First-principles data

1. monoclinic hafnium(IV) oxide, nitrogen–tin complex (N_O–Sn_Hf), charge +2, spin 1/2, on the O site with 3 Hf at a mean 2.08 Å, about C1 symmetry, nucleus: Hf with 7 O at 2.03 to 2.25 Å, 3.08 Å from the atom with the most spin: DD-PBE0 on HSE06 geometries Voronoi spin population of the atom 0.010 electrons
2. 4H-SiC [P63mc], P on Si's site next to Ti on Si's site, 4H polytype, charge 0, spin 1/2, on the quasi-cubic site of Si and the quasi-cubic site of Si, about C1 symmetry, nucleus: Ti with 4 C at 2.02 to 2.11 Å, part of the defect and with the most spin: r²SCAN on HSE06 geometries Voronoi spin population of the atom 0.717 electrons